We ran HSE06 ΔSCF on r2SCAN geometries on the nitrogen–vacancy complex (N_P–V_In) in zinc-blende InP (F4̄3m, #216) (charge -3, atom: P with 3 In at 2.52 to 2.53 Å, 2.2 Å from the defect) (remark: such values missed their lab check, which had only other elements; one k-point can split like atoms by about 0.3 eV) and found that its core-level P 2p binding-energy shift (relative to the perfect crystal) is -1.24 eV.